Computed values

## ScZrSe3 in P-6c2
r²SCAN results
elastic constant C33: 138.4 GPa
elastic constant C44: 42.00 GPa
Poisson's ratio (Hill average): 0.194
longitudinal speed of sound in a polycrystal: 4.324 km/s
transverse speed of sound in a polycrystal: 2.663 km/s
elastic Debye temperature: 301.8 K

## Mg8ScPt6 in R-3
GGA-PBEsol results
elastic constant C33: 167.0 GPa
elastic constant C44: 38.29 GPa
Poisson's ratio (Hill average): 0.316
longitudinal speed of sound in a polycrystal: 4.197 km/s
transverse speed of sound in a polycrystal: 2.179 km/s
elastic Debye temperature: 274.7 K

## Ba4SnF10 in I4/m
GGA-PBEsol results
elastic constant C33: 99.41 GPa
elastic constant C44: 24.32 GPa
Poisson's ratio (Hill average): 0.334
longitudinal speed of sound in a polycrystal: 4.427 km/s
transverse speed of sound in a polycrystal: 2.212 km/s
elastic Debye temperature: 277.9 K

## Pd2AuSn4 in R-3m
GGA-PBEsol results
elastic constant C33: 166.5 GPa
elastic constant C44: 31.59 GPa
Poisson's ratio (Hill average): 0.373
longitudinal speed of sound in a polycrystal: 3.723 km/s
transverse speed of sound in a polycrystal: 1.678 km/s
elastic Debye temperature: 202.4 K